Simulation summary

ordered Sc₀.₂₅In₀.₂₅Al₀.₅N (Imma, No. 74), (110) facet, film thickness 6.5 Å | MACE-MPA-0 (machine-learned potential) | surface energy 0.83 J/m2
ordered In₀.₄Ga₀.₂Al₀.₄As (R3m, No. 160), (112̄0) facet, film thickness 4.1 Å | PBEsol | surface energy 0.53 J/m2
Nb2O5 (Pmmn), (010) surface, 19.3 Å film | BLYP (remark: doubtful: it includes the strain energy of another functional's geometry) | surface energy 0.30 J/m2
La-Ag compound LaAg₂ (Imma, No. 74), (110) facet, film thickness 8.0 Å | SevenNet-0 (machine-learned potential) | surface energy 0.80 J/m2